{"compound": "tetragonal SrTiO3", "space_group": "I4/mcm, #140", "system": "Cr substituting for Ti, charge -1, spin 3/2, about C1 symmetry, nucleus: Ti with 6 O at 1.91 to 2.02 Å, 3.88 Å from the atom with the most spin, mean of 3 alike", "method": "PBEsol on HSE06 geometries", "remark": "not checked against measurements; some of the distortion may be the host's own; its structure isn't quite that of the measured centre", "⁴⁷Ti QCC [MHz]": -4.67}